Calculated properties

| formula | symmetry | case | method | result |
|---|---|---|---|---|
| (101)-oriented Nb<sub>4</sub>Ir<sub>5</sub>Zn surface | P4/mmm, #123 | 8.5 Å thick film | r2SCAN meta-GGA | surface energy 2.82 J/m2 |
| CdI2-type hafnium ditelluride | - | ruthenium substituting for hafnium (Ru<sub>Hf</sub>), 1/9 substitution | SOGGA | density of electronic states g(E) within roughly 0.4 eV on either side of the Fermi level 0.363 states/eV per atom |
| LiCuNb2Se6 | R3 | - | DFT (PBEsol) | volume 20.2 Å3/atom |
| SiSn | C2 | neutral Sn vacancy (site 3 of 3), 30-atom cell, Sn-rich | r2SCAN meta-GGA | defect formation enthalpy ΔH<sub>f</sub> 2.26 eV |
| Ag<sub>3</sub>Cu<sub>2</sub>Al<sub>3</sub> | R3m, #160 | - | DFT (PBEsol) | density of electronic states g(E) within roughly 0.2 eV on either side of the Fermi level 0.290 states/eV per atom; Voigt–Reuss–Hill shear modulus 41.09 GPa; aggregate Young's modulus Y (VRH) 109.9 GPa; second-order elastic constant C<sub>11</sub> 171.2 GPa; second-order elastic constant C<sub>12</sub> 83.49 GPa; second-order elastic constant C<sub>13</sub> 84.70 GPa |
| HfAg<sub>3</sub>S<sub>4</sub> | P-43m, #215 | neutral antisite silver on the hafnium sublattice (Ag<sub>Hf</sub>), 32-atom simulation cell | HSE06 hybrid DFT | density of electronic states g(E) within roughly 0.4 eV on either side of the Fermi level 0.591 states/eV per atom |
| HfTaVC<sub>2</sub> | R3m, #160 | neutral antisite tantalum on the hafnium sublattice (Ta<sub>Hf</sub>), 35-atom simulation cell | r2SCAN+D3(BJ)-ATM | density of electronic states g(E) within roughly 0.4 eV on either side of the Fermi level 0.346 states/eV per atom |
| RaI<sub>3</sub>Br | P1, #1 | - | r2SCANh | calculated electronic band gap 2.48 eV |
| (110)-oriented Nb<sub>4</sub>Mn<sub>5</sub>Al surface | P4/mmm, #123 | 8.6 Å thick film | DFT (PBEsol) | magnetic moment 0.42 μB per atom |
| (001)-oriented Ti<sub>3</sub>B<sub>3</sub>N surface | Cmcm, #63 | 7.5 Å thick film | HISS | density of electronic states g(E) within roughly 0.2 eV on either side of the Fermi level 0.326 states/eV per atom |
| Rh<sub>4</sub>Al<sub>3</sub>GaGe<sub>2</sub> | Cm, #8 | - | PET-OMat-S (machine-learned potential) | volume 15.8 Å3/atom |
| HfMnIr<sub>2</sub> | Pmmm, #47 | neutral antisite iridium on the manganese sublattice (Ir<sub>Mn</sub>), 32-atom simulation cell | DFT (PBEsol) | density of electronic states g(E) within roughly 0.4 eV on either side of the Fermi level 0.540 states/eV per atom; DOS spin polarization near E<sub>F</sub> -1.26 %; total spin magnetic moment of the cell 3.448 μ_B; highest spin magnetic moment among all atomic sites 3.317 μ_B |